1. NbCrInO₇ in #143: r2SCAN+rVV10 volume per atom 13 Å3/atom
2. Ca2MgMn2(CN2)5 in C2/m: r2SCANh maximum local magnetic moment 4.26 μB, saturation magnetisation μ_0M_s 0.00 T, energy change from FM to the most stable non-FM ordering -23 meV per magnetic atom
3. K2PtC2 in P-3m1, (10-10) surface: r2SCAN meta-GGA ionization potential 1.9 eV
4. Tl2TiO3 in Cmcm, (110) surface: r2SCAN meta-GGA γ_surf 0.2 J/m^2
5. beryllium silicon nitride (BeSiN₂) in #33: HSE06 hybrid DFT calculated E_g^dir 5.50 eV, theoretical density 3.27 g/cc, energy relative to competing phases -139 meV/atom; vs measured: BeSiN2 (wurtzite, P63mc): density 3.24 g/cm³ (calculated from lattice parameters, X-ray)
6. Ga₅Cu₃As₂Te₆ in #217, (111) surface plane: r2SCAN+rVV10 (remark: may be polar) γ_surf 0.8 J/m^2
7. Pd₂Mg₃Te₇ in #164: r2SCAN+rVV10 net spin moment 0.0 μB/atom
8. TeS in #154: HSE06 hybrid DFT calculated E_g^dir 1.46 eV, calculated E_g (with SOC) 1.19 eV